Relaxed structures from a DFT study of N on O's site next to Ta on Hf's site in HfZrO4 (Pc); polar orthorhombic phase, Hf and Zr in alternate (001) planes, on the O site with 2 Hf and 2 Zr at a mean 2.19 Å

They can include metastable forms, forms that only their symmetry keeps from distorting, and reference structures, such as a clean host or a free molecule. Many lattices were held, and may come from another functional. Learned potentials proposed many of the starting structures, and made any amorphous part.

A supercell with the defect (23 Hf, 1 N, 95 O, 1 Ta and 24 Zr atoms, charge -1, net moment 1 μB), relaxed in HSE06:
144
Lattice="-5.2731 -10.1022 5.0861 -5.25 5.0511 -10.1482 5.2808 -5.0511 -10.1641" pbc="T T T"
Zr -0.132 -1.177 -17.768
O -1.391 -4.855 -16.487
O -1.392 0.183 -16.489
O -0.701 -2.192 -15.938
Ta -4.986 -8.952 -15.202
Hf -2.43 -6.208 -15.228
Hf 0.205 -3.871 -15.228
Hf -2.429 -1.17 -15.22
O -3.813 -5.229 -13.96
O -1.175 -4.859 -13.958
O -3.807 -0.175 -13.958
O -1.172 0.179 -13.964
O -4.539 -7.941 -13.468
O -1.923 -7.226 -13.432
O -4.545 -2.869 -13.421
O 0.722 -2.867 -13.428
O -1.918 -2.174 -13.418
Zr -2.773 -8.926 -12.687
Zr -5.402 -6.239 -12.684
Zr -0.145 -6.241 -12.689
Zr -2.771 -3.862 -12.681
Zr 2.503 -3.876 -12.688
Zr -0.135 -1.185 -12.686
Zr -2.782 1.199 -12.674
O -4.036 -10.279 -11.38
O -1.405 -9.92 -11.406
O -4.038 -5.229 -11.406
O 1.218 -5.231 -11.414
O -1.407 -4.872 -11.406
O 3.836 -4.9 -11.424
O -4.036 -0.186 -11.405
O -1.401 0.18 -11.412
O -3.352 -7.894 -10.89
O -5.968 -7.256 -10.883
O -0.717 -7.253 -10.877
O -3.342 -2.855 -10.87
O 1.917 -2.857 -10.879
O -5.975 -2.205 -10.868
O -0.711 -2.201 -10.879
O -3.339 2.183 -10.855
Hf 2.83 -6.228 -10.157
Hf 0.19 -3.876 -10.153
Hf -2.435 -11.281 -10.138
Hf -5.07 -8.925 -10.134
Hf 0.191 -8.933 -10.147
Hf -2.441 -6.233 -10.146
Hf -5.076 -3.876 -10.138
Hf -2.442 -1.173 -10.149
Hf -5.075 1.176 -10.135
O -3.809 -10.277 -8.874
O -1.175 -9.933 -8.876
O -3.812 -5.228 -8.885
O 1.446 -5.229 -8.893
O -6.447 -4.887 -8.892
O -1.183 -4.874 -8.887
O 4.08 -4.847 -8.9
O -3.817 -0.189 -8.882
O -6.453 0.187 -8.879
O -1.183 0.176 -8.896
O 0.714 -7.911 -8.355
O -7.18 -7.233 -8.35
O -1.918 -7.236 -8.353
O 0.718 -2.869 -8.36
O -1.916 -2.184 -8.358
O -1.919 -12.286 -8.345
O -4.542 -7.918 -8.348
O 3.342 -7.214 -8.346
O -4.55 -2.875 -8.341
O -7.176 -2.167 -8.333
O -4.569 2.159 -8.326
Zr -0.128 -11.321 -7.586
Zr -2.769 -8.925 -7.596
Zr 2.486 -8.907 -7.615
Zr -5.41 -6.234 -7.601
Zr -0.144 -6.231 -7.608
Zr -8.083 -3.899 -7.574
Zr -2.776 -3.863 -7.605
Zr 2.49 -3.871 -7.622
Zr -5.422 -1.188 -7.6
Zr -0.145 -1.184 -7.619
Zr -2.784 1.192 -7.607
O -4.045 -10.28 -6.33
O 1.219 -10.241 -6.342
O -1.411 -9.942 -6.321
N -9.306 -5.181 -6.29
O -4.024 -5.237 -6.329
O 1.224 -5.224 -6.333
O -1.404 -4.868 -6.33
O -6.627 -4.839 -6.33
O -4.04 -0.178 -6.323
O -1.404 0.178 -6.34
O -0.708 -12.343 -5.808
O -3.351 -7.903 -5.796
O 1.913 -7.889 -5.795
O -0.724 -7.255 -5.81
O -5.996 -7.243 -5.805
O -3.351 -2.851 -5.799
O 1.919 -2.853 -5.801
O -8.646 -2.757 -5.837
O -5.975 -2.18 -5.773
O -0.716 -2.2 -5.81
O -3.348 2.198 -5.788
Hf -2.436 -11.303 -5.067
Hf -5.088 -8.917 -5.073
Hf 0.183 -8.917 -5.072
Hf -7.745 -6.184 -5.088
Hf -2.449 -6.221 -5.07
Hf -5.078 -3.87 -5.07
Hf 0.189 -3.86 -5.058
Hf -2.441 -1.179 -5.059
O -3.822 -10.282 -3.821
O -1.183 -9.931 -3.811
O -3.83 -5.226 -3.808
O -6.478 -4.864 -3.809
O -1.189 -4.882 -3.812
O -3.826 -0.181 -3.804
O -1.19 0.189 -3.813
O -9.112 -5.29 -3.72
O -1.929 -12.27 -3.256
O -4.563 -7.92 -3.277
O -7.2 -7.232 -3.256
O -1.924 -7.24 -3.284
O -4.575 -2.875 -3.262
O 0.707 -2.867 -3.265
O -1.946 -2.195 -3.288
Zr -2.788 -8.922 -2.541
Zr -5.436 -6.239 -2.53
Zr -0.158 -6.235 -2.526
Zr -2.785 -3.858 -2.522
Zr -0.119 -1.138 -2.488
O -4.043 -10.287 -1.272
O -1.411 -9.926 -1.266
O -1.426 -4.889 -1.253
O -4.064 -5.235 -1.247
O -3.355 -7.907 -0.743
O -5.996 -7.253 -0.725
O -3.369 -2.851 -0.718
O -0.747 -2.228 -0.709
Hf -2.451 -11.278 0
Hf -5.088 -8.93 -0.005
Hf -2.462 -6.243 0.026
O -3.838 -10.282 1.235
O -3.826 -5.217 1.273
O -4.555 -7.9 1.748
